Computed values

Compound  Symmetry  Case  Method  Remark  Result
GeBiSbSe4  -  atomically thin sheet, +1.2% biaxial strain in its plane  DFT-PBEsol  -  mean nearest-neighbor separation 2.790 Å; thickness t measured between outermost atomic centres 10.25 Å; smallest first-neighbour distance of bismuth 2.856 Å; maximum first-shell Bi–neighbour separation r_max 3.041 Å
In2SeS  R3m, no. 160  +1.12% shear strain between [1-100] and [0001]  PBE+D3(BJ)  -  mean nearest-neighbor separation 2.597 Å; smallest first-neighbour distance of selenium 2.640 Å; maximum first-shell Se–neighbour separation r_max 2.641 Å
PdAu3  Pm-3m, no. 221  on the lattice of Au3Cu  DFT-PBEsol  -  mean nearest-neighbor separation 2.826 Å; average distance from the Pd site to its 12 nearest neighbors 2.826 Å
NaAsF6  Fm-3m  on the lattice of NaSbF6  DFT-PBEsol  -  mean nearest-neighbor separation 1.857 Å; average distance from the As site to its 6 nearest neighbors 1.774 Å
copper gallium oxide  R-3m, no. 166  on the lattice of CuInO2  DFT-r2SCAN  -  mean nearest-neighbor separation 1.976 Å; average distance from the Ga site to its 6 nearest neighbors 2.148 Å
LiAlI4  -  sheet  DFT (LDA)  -  mean nearest-neighbor separation 2.737 Å; thickness t measured between outermost atomic centres 3.230 Å; lattice constant a 3.974 Å; lattice parameter b 6.917 Å; average distance from the Al site to its 6 nearest neighbors 2.750 Å
Hf2BaSrO6  P4/mmm, no. 123  +1.6% biaxial strain in the (110) plane, other dimensions held  DFT-PBE  -  mean nearest-neighbor separation 2.270 Å; smallest first-neighbour distance of barium 2.948 Å; maximum first-shell Ba–neighbour separation r_max 3.025 Å
Sc3Ga5BAl3N12  P31m  -3% biaxial strain in the (10-10) plane, other dimensions held  DFT-r2SCAN  -  mean nearest-neighbor separation 1.836 Å; smallest first-neighbour distance of gallium 1.870 Å; maximum first-shell Ga–neighbour separation r_max 2.023 Å
W4SSe6Te  Cm, no. 8  -2.25% biaxial strain in the (100) plane, other dimensions held  r2SCAN+D3(BJ)  -  mean nearest-neighbor separation 2.501 Å; smallest first-neighbour distance of tungsten 2.393 Å; maximum first-shell W–neighbour separation r_max 2.694 Å
CdPbS2  P3m1, no. 156  on the lattice of PbZnS2  DFT-PBEsol  -  mean nearest-neighbor separation 2.698 Å; average distance from the Cd site to its 6 nearest neighbors 2.639 Å
3C-silicon carbide  F-43m, no. 216  +4.5% shear strain between [001] and [110]  DFT-PBE  -  mean nearest-neighbor separation 1.872 Å; smallest first-neighbour distance of silicon 1.872 Å; maximum first-shell Si–neighbour separation r_max 1.923 Å
VTaPbS6  -  atomically thin sheet  DFT (LDA)  -  mean nearest-neighbor separation 2.399 Å; thickness t measured between outermost atomic centres 2.834 Å; lattice constant a 6.216 Å; average distance from the Pb site to its 6 nearest neighbors 2.834 Å
Ga2Mo2HfSc  Amm2, no. 38  +3% uniaxial strain along [010], other dimensions held  DFT-PBEsol  -  mean nearest-neighbor separation 2.734 Å; smallest first-neighbour distance of molybdenum 2.534 Å; maximum first-shell Mo–neighbour separation r_max 3.096 Å
cadmium tin arsenide  R3m, no. 160  on the lattice of CdSnP2  DFT-PBEsol  -  mean nearest-neighbor separation 2.510 Å; average distance from the As site to its 4 nearest neighbors 2.551 Å
2H-vanadium diselenide  -  on the lattice of TaSe2  PBE+D3(BJ)  -  mean nearest-neighbor separation 2.524 Å; average distance from the V site to its 6 nearest neighbors 2.524 Å
rutile zinc difluoride  P4_2/mnm, no. 136  -  DFT-PBE  doubtful  mean nearest-neighbor separation 2.062 Å